Q: What does EV93 give for Ca₂Pd₂TeSeO₁₂ (space group C2, no. 5)?
A: The mean electronic relative permittivity is 4.793 and the long-wavelength refractive index (mean over directions) is 2.189.

Task: estimate the SG4 result for RbLiWO₄ (space group I4̄, no. 82).
Answer: mean electronic relative permittivity 2.463, long-wavelength refractive index (mean over directions) 1.570 and birefringence (extraordinary less ordinary index) 0.000